LAK run on zinc-blende GaP [No. 216] finished: theoretical direct gap Eg,dir = 2.585 eV; vs measured: smallest direct gap 2.9 eV
HSE06@PBE run on rhombohedral perovskite CsGeCl3, under biaxial strain of +1.5% in the (0001) plane, other dimensions fixed finished: theoretical direct gap Eg,dir = 2.973 eV
DFT-PBEsol run on ScCu3In2O6 [No. 12], under biaxial strain of -0.8% in the (001) plane finished: theoretical direct gap Eg,dir = 1.095 eV
HSE06@PBE run on AlPS4 [No. 112], under biaxial strain of +3% in the (001) plane finished: theoretical direct gap Eg,dir = 3.811 eV
DFT-PBEsol run on ordered AlAs0.75Sb0.25 [No. 25], under biaxial strain of -1.6% in the (100) plane finished: theoretical direct gap Eg,dir = 0.863 eV
DFT (LDA) run on Mo3SSe3Te2, 2D sheet, in-plane strain: +0.5%, biaxial finished: theoretical direct gap Eg,dir = 1.389 eV
HSE06@PBE run on ordered AlSe0.5S0.5 [No. 31] finished: theoretical direct gap Eg,dir = 2.566 eV
PBE0@PBE run on CsAlSeTe [No. 69], uniaxial strain ε = +1.5% along [010] finished: theoretical direct gap Eg,dir = 3.744 eV
B3LYP run on half-Heusler TiCoSb, at 4 GPa finished: theoretical direct gap Eg,dir = 2.978 eV
PBE0@PBE run on TaNbO5 [No. 31] finished: theoretical direct gap Eg,dir = 5.480 eV
DFT (r2SCAN) run on SiSe2 [No. 180] finished: theoretical direct gap Eg,dir = 1.271 eV
PBE+D3(BJ) run on ordered ZnS0.5Te0.5 [No. 156] finished: theoretical direct gap Eg,dir = 0.323 eV
hybrid DFT (HSE06) run on ordered Si0.5Ge0.5 [No. 51], under biaxial strain of -1% in the (010) plane (remark: doubtful: the step to a band edge, which was taken from another method's bands, may not hold here) finished: theoretical direct gap Eg,dir = 1.063 eV
DFT (LDA) run on LaMnAsO [No. 129], at 4 GPa (remark: doubtful: the gap is so narrow that the bands may be crossed or inverted) finished: theoretical direct gap Eg,dir = 0.064 eV; vs measured: LaMnAsO (ZrCuSiAs type, P4/nmm) at ambient pressure: band gap 1.1 eV (approximate value)
DFT (r2SCAN) run on NaAsNF [R3m] finished: theoretical direct gap Eg,dir = 2.327 eV
hybrid DFT (HSE06) run on Cs2GeI6 [No. 225], same cell size and shape as Cs2SnI6 finished: theoretical direct gap Eg,dir = 0.343 eV